DFT results

HSE run on nitrogen substituting for oxygen in amorphous indium gallium zinc oxide (In:Ga:Zn = 1:2:1), threefold O site in the pristine host, with Ga at 1.85 Å, Zn at 1.94 Å and In at 2.27 Å (remark: a learned potential made the glass; not checked against measurements, and a related check on crystals missed; one site in one model) finished: transition level above valence band (+1/-1) = 1.68 eV
HSE run on wurtzite AlN (P6₃mc), silicon incorporated on the nitrogen sublattice (Si_N), spin-polarized, total moment 1 μB at charge state +4 and 2 μB at charge state +3 (remark: it has rearranged away from the named sites; one charge is never the lowest (negative U); an unsure charge correction) finished: transition level above valence band (+4/+3) = 1.11 eV, transition level below conduction band (+4/+3) = 4.48 eV
DD-RSH-CAM run on alpha-AlF₃, nitrogen incorporated on the fluorine sublattice (N_F) (remark: the host's gap may be too wide) finished: transition level above valence band (+1/0) = 5.92 eV, transition level below conduction band (+1/0) = 9.60 eV, transition level above valence band (0/-1) = 10.75 eV, transition level below conduction band (0/-1) = 4.77 eV, transition level above valence band (-1/-2) = 13.31 eV, transition level below conduction band (-1/-2) = 2.20 eV
r2SCAN with HSE06 band edges + a hydrogenic model with r2SCAN's band mass run on ordered Ge₀.₂₅Si₀.₇₅ (P4̄m2), phosphorus incorporated on the silicon sublattice (P_Si), ordered alloy, 1c site with 4 Si nearest neighbors at an average distance of 2.36 Å (remark: this method missed its lab check) finished: transition level above valence band (+1/0) = 0.90 eV, transition level below conduction band (+1/0) = 0.03 eV
G0W0 from r2SCAN + r2SCAN relaxation energies run on anatase TiO₂ (I4₁/amd), interstitial platinum atom (Ptᵢ) (remark: a lower state may be missing; spin-orbit coupling matters here, and is left out; less sure for a partly filled d or f shell; an unsure finite-size correction; the host's gap is unsure; not converged with the cell's size; not checked against measurements) finished: transition level above valence band (+4/+2) = 1.69 eV
r2SCAN with HSE06 band edges run on wurtzite BeO (P63mc), Y on Be's site (remark: less sure for a partly filled d or f shell; the host's gap may be too narrow; the carriers may be the host's own; this method missed its lab check) finished: transition level above valence band (+1/0) = 7.79 eV, transition level below conduction band (+1/0) = 1.78 eV
G0W0 from r2SCAN + r2SCAN relaxation energies run on β-Ga₂O₃, selenium incorporated on the oxygen sublattice (Se_O), 4i Wyckoff site, 3 Ga neighbours, mean distance 1.91 Å (remark: the host's gap may be too narrow; not converged with the cell's size; not checked against measurements) finished: transition level above valence band (+2/0) = 1.88 eV
r2SCAN+rVV10+SOC run on a vacancy of Mo beside a vacancy of Te in free-standing monolayer 2H-MoTe2 (remark: such values missed their lab check) finished: transition level above valence band (-1/-2) = 1.24 eV, transition level below conduction band (-1/-2) = -0.21 eV, transition level relative to the vacuum level (-1/-2) = -3.70 eV
HSE run on GeAsSe (Pnna), interstitial silicon atom (Siᵢ) (remark: a lower state may be missing; the guest may have taken a host atom's site; this method missed its lab check) finished: transition level above valence band (+1/0) = 1.09 eV, transition level below conduction band (+1/0) = 1.22 eV
DD-RSH-CAM run on cubic GaP, chromium incorporated on the gallium sublattice (Cr_Ga) (remark: less sure for a partly filled d or f shell; a charge may not be stable; this method missed its lab check) finished: transition level above valence band (+1/0) = 0.11 eV, transition level below conduction band (+1/0) = 2.20 eV, transition level above valence band (-1/-2) = 2.29 eV, transition level below conduction band (-1/-2) = 0.02 eV [measured: GaP (F-43m): defect level above the valence band = 0.5 eV (for Cr, donor (0/+), substitutional on cation site), defect level above the valence band = 1.85 eV (for Cr, double acceptor (2-/-), substitutional on cation site), defect level below the conduction band = 0.5 eV (for Cr, second acceptor, substitutional, photo-ESR)]
HSE run on cubic diamond (C), substitutional niobium atom (Nb_C), charge-state-specific ground-state geometry finished: transition level above valence band (+1/0) = 2.49 eV, pressure coefficient of the transition level's height above the valence band (+1/0) = 4 meV/GPa, pressure coefficient of the transition level's depth below the conduction band (+1/0) = 1 meV/GPa
HSE run on 4H-SiC, germanium incorporated on the carbon sublattice (Ge_C), lattice site of multiplicity 2 and Wyckoff letter b, bonded to 4 Si, bond lengths averaging 1.88 Å (remark: a charge may not be stable; the host's gap may be too narrow) finished: transition level above valence band (+2/+1) = 0.02 eV, transition level below conduction band (+2/+1) = 3.12 eV
r²SCAN run on rutile SnO₂ (P4₂/mnm), silver incorporated on the tin sublattice (Ag_Sn), charge-state-specific ground-state geometry (remark: not checked against measurements) finished: transition level above valence band (0/-1) = 0.88 eV, pressure coefficient of the transition level's height above the valence band (0/-1) = 29 meV/GPa, pressure coefficient of the transition level's depth below the conduction band (0/-1) = 24 meV/GPa
dielectric-dependent range-separated hybrid r2SCAN run on Ta on W's site beside O on Se's site in free-standing monolayer 2H-WSe2 (remark: depends on the cell's size; such values missed their lab check) finished: transition level above valence band (+1/0) = 0.00 eV, transition level below conduction band (+1/0) = 2.58 eV, transition level relative to the vacuum level (+1/0) = -5.77 eV
r²SCAN run on Cu interstitial in a-Ge₂As₃Se₅, energetically preferred site of each cell, arithmetic mean over cells (remark: not checked against measurements; a learned potential made the glass; the guest binds to a flaw of the glass in some cells; charge or spin leaves the guest in some cells; inside a band) finished: transition level above valence band (+2/+1) = -0.27 eV
rev-vdW-DF2 run on Ta on Hf's site in free-standing monolayer 1T-HfS2 (remark: such values missed their lab check) finished: transition level above valence band (+1/0) = 0.86 eV, transition level below conduction band (+1/0) = 0.37 eV, transition level relative to the vacuum level (+1/0) = -5.66 eV, transition level above valence band (0/-1) = 1.29 eV, transition level below conduction band (0/-1) = -0.07 eV, transition level relative to the vacuum level (0/-1) = -5.23 eV
DD-r2SCAN run on Si-I, antimony-vacancy complex (Sb_Si–Vac_Si), spin-polarized, total moment 0 μB at charge state +1 and 1 μB at charge state 0 (remark: the spin is unsure) finished: transition level above valence band (+1/0) = 0.16 eV, transition level below conduction band (+1/0) = 0.99 eV
PBEsol on r2SCAN geometries run on an extra Ru atom in porous organosilicate glass (SiCOH) with two methyl groups to three Si, mean over cells' lowest sites (remark: not checked against measurements; the glass is a bond-switching model; this method may prefer other sites) finished: transition level above valence band (+2/0) = 1.15 eV
r2SCAN+rVV10 with HSE06 band edges + a hydrogenic model with r2SCAN's band mass run on alpha-SnO, boron incorporated on the tin sublattice (B_Sn) (remark: an unsure finite-size correction; this method missed its lab check) finished: transition level above valence band (+1/0) = 0.26 eV, transition level below conduction band (+1/0) = 0.01 eV
DD-RSH-CAM run on β-Si₃N₄, magnesium incorporated on the silicon sublattice (Mg_Si) (remark: not converged with the cell's size) finished: transition level above valence band (0/-1) = 1.26 eV, transition level below conduction band (0/-1) = 5.62 eV
HSE run on rhombohedral YOF, phosphorus incorporated on the yttrium sublattice (P_Y) (remark: the host's gap may be too narrow) finished: transition level above valence band (+2/0) = 4.17 eV, transition level below conduction band (+2/0) = 2.46 eV
HISS run on baddeleyite-type HfO₂, rhenium incorporated on the hafnium sublattice (Re_Hf), net magnetization 0 μB (q = -3), 1 μB (q = -4), metastable geometry for q = -3 (remark: one charge is never the lowest (negative U); a lower electronic state was found; this method missed its lab check) finished: transition level above valence band (-3/-4) = 5.00 eV, transition level below conduction band (-3/-4) = 1.58 eV
HSE run on α-Al2O3 (R-3c), interstitial Zn (remark: a lower state may be missing; the host's gap may be too narrow; this method missed its lab check) finished: transition level above valence band (+2/0) = 6.58 eV, transition level below conduction band (+2/0) = 1.53 eV, transition level above valence band (0/-2) = 7.57 eV, transition level below conduction band (0/-2) = 0.54 eV
r2SCAN with HSE06 band edges + a polaron self-interaction correction run on α-quartz GeO2 (P3121), Ga on Ge's site (remark: the host's gap may be too narrow; the carriers probably lie mostly on the host's atoms; this method missed its lab check) finished: transition level above valence band (0/-1) = 2.24 eV, transition level below conduction band (0/-1) = 3.24 eV
HSE run on a-In-Ga-Zn-O (In:Ga:Zn = 3:1:2) containing an O_i defect, at a site where it rests at charge 0 as a peroxide ion, with O bonded to Zn at 2.02 Å, and O bonded to Zn at 1.93 Å, Ga at 1.98 Å, In at 2.39 Å (remark: a learned potential made the glass; not checked against measurements, and a related check on crystals missed; one site in one model) finished: transition level above valence band (0/-2) = 1.38 eV
HSE run on h-BN (P6₃/mmc), chlorine incorporated on the nitrogen sublattice (Cl_N) (remark: a charge may not be stable; the host's gap may be too narrow) finished: transition level above valence band (+2/+1) = 2.12 eV, transition level below conduction band (+2/+1) = 3.40 eV, transition level above valence band (+1/0) = 2.19 eV, transition level below conduction band (+1/0) = 3.32 eV
r²SCAN run on monoclinic ZrO₂ (P2₁/c), chlorine–nitrogen defect pair (Cl_O–N_O), charge-state-specific ground-state geometry (remark: its two charges lie on unlike sites or axes; not checked against measurements) finished: transition level above valence band (0/-1) = 4.14 eV, pressure coefficient of the transition level's height above the valence band (0/-1) = 11 meV/GPa, pressure coefficient of the transition level's depth below the conduction band (0/-1) = -10 meV/GPa
DD-RSH-CAM run on YAG (Y3Al5O12) (Ia-3d), Mg on Y's site (remark: the host's gap may be too wide; this method missed its lab check) finished: transition level above valence band (0/-1) = 2.44 eV, transition level below conduction band (0/-1) = 5.65 eV
HSE run on 2H-MoSe2 (P63/mmc), interstitial Ni (remark: a lower state may be missing; less sure for a partly filled d or f shell; this method missed its lab check) finished: transition level above valence band (+1/0) = 0.58 eV, transition level below conduction band (+1/0) = 0.84 eV
r2SCAN with HSE06 band edges run on beta-MoSi₂ (P6₂22), interstitial silver atom (Agᵢ) (remark: an unsure finite-size correction; a charge may not be stable; a lower state may be missing; less sure for a partly filled d or f shell; this method missed its lab check) finished: transition level above valence band (+1/-1) = 0.45 eV, transition level below conduction band (+1/-1) = 0.09 eV
G0W0 from r2SCAN + r2SCAN relaxation energies run on hexagonal La2O3 (P-3m1), Sb on La's site (remark: r2SCAN misplaces the host's 4f levels; the host's gap may be too narrow; not converged with the cell's size; not checked against measurements) finished: transition level above valence band (+2/0) = 2.46 eV
DD-r2SCAN run on Si₂N₂O (Cmc2₁), oxygen divacancy (Vac_O–Vac_O), charge-state-specific ground-state geometry (remark: its two charges lie on unlike sites or axes; not checked against measurements) finished: transition level above valence band (+2/0) = 2.14 eV, pressure coefficient of the transition level's height above the valence band (+2/0) = -35 meV/GPa, pressure coefficient of the transition level's depth below the conduction band (+2/0) = 99 meV/GPa